Computed values

NiAuZn (P21/m) / r2SCAN / field gradient Vzz (Ni): 1.39 ×10²¹ V/m² / field gradient's asymmetry (Ni): 0.18 / quadrupole coupling size (Ni): 5.46 MHz / highest NQR line (Ni): 2.74 MHz / field gradient Vzz (Zn): 2.12 ×10²¹ V/m² / field gradient's asymmetry (Zn): 0.47
CaMg4Au5 (P4/mmm, #123) / r2SCAN / field gradient Vzz (Ca): -1.89 ×10²¹ V/m² / field gradient's asymmetry (Ca): 0.00 / quadrupole coupling size (Ca): 1.87 MHz / highest NQR line (Ca): 0.400 MHz
ordered LaIn0.5Al0.5O3 (P21/c, #14) / r2SCAN / field gradient Vzz (La): -12.3 ×10²¹ V/m² / field gradient's asymmetry (La): 0.24 / quadrupole coupling size (La): 61.3 MHz / highest NQR line (La): 13.1 MHz / field gradient Vzz (In): 1.18 ×10²¹ V/m² / field gradient's asymmetry (In): 0.74
Tl2SeCl2F4 (I4/mmm, #139) / r2SCAN / field gradient Vzz (Tl): 7.56 ×10²¹ V/m² / field gradient's asymmetry (Tl): 0.00 / field gradient Vzz (Se): -13.6 ×10²¹ V/m² / field gradient's asymmetry (Se): 0.00 / field gradient Vzz (Cl): 16.3 ×10²¹ V/m² / field gradient's asymmetry (Cl): 0.00
Ti4Ir5Ga (P4/mmm, #123) / r2SCAN / field gradient Vzz (Ga): -2.23 ×10²¹ V/m² / field gradient's asymmetry (Ga): 0.00 / quadrupole coupling size (Ga): 9.24 MHz / highest NQR line (Ga): 4.62 MHz
Ta3Rh3Pd2 (Pmmm) / r2SCAN / field gradient Vzz (Pd): 4.11 ×10²¹ V/m² / field gradient's asymmetry (Pd): 0.68 / quadrupole coupling size (Pd): 65.6 MHz / highest NQR line (Pd): 18.3 MHz
Fe2NiPt (Pmmm, #47) / r2SCAN / field gradient Vzz (Fe): 3.06 ×10²¹ V/m² / field gradient's asymmetry (Fe): 0.75 / field gradient Vzz (Ni): 2.23 ×10²¹ V/m² / field gradient's asymmetry (Ni): 0.14 / quadrupole coupling size (Ni): 8.73 MHz / highest NQR line (Ni): 4.38 MHz
V3W4Cr (P4/mmm, #123) / r2SCAN / field gradient Vzz (Cr): -1.13 ×10²¹ V/m² / field gradient's asymmetry (Cr): 0.00 / quadrupole coupling size (Cr): 4.08 MHz / highest NQR line (Cr): 2.04 MHz
AgTiVO5 (C2/c, #15) / r2SCAN / field gradient Vzz (Ag): 7.42 ×10²¹ V/m² / field gradient's asymmetry (Ag): 0.57 / field gradient Vzz (Ti): -9.68 ×10²¹ V/m² / field gradient's asymmetry (Ti): 0.27 / quadrupole coupling size (Ti): 57.8 MHz / highest NQR line (Ti): 12.3 MHz
LaMoN3 (R3c, #161) / r2SCAN / field gradient Vzz (La): 5.13 ×10²¹ V/m² / field gradient's asymmetry (La): 0.00 / quadrupole coupling size (La): 25.5 MHz / highest NQR line (La): 5.47 MHz / field gradient Vzz (Mo): 6.78 ×10²¹ V/m² / field gradient's asymmetry (Mo): 0.00
CaPdBi2 (P4/nmm, #129) / r2SCAN+rVV10 / field gradient Vzz (Ca): -0.80 ×10²¹ V/m² / field gradient's asymmetry (Ca): 0.00 / quadrupole coupling size (Ca): 0.785 MHz / highest NQR line (Ca): 0.168 MHz / field gradient Vzz (Pd): 3.20 ×10²¹ V/m² / field gradient's asymmetry (Pd): 0.00
CaRuGa (P4/nmm) / r2SCAN / field gradient Vzz (Ca): -0.16 ×10²¹ V/m² / field gradient's asymmetry (Ca): 0.00 / quadrupole coupling size (Ca): 0.160 MHz / highest NQR line (Ca): 0.034 MHz / field gradient Vzz (Ru): 9.61 ×10²¹ V/m² / field gradient's asymmetry (Ru): 0.00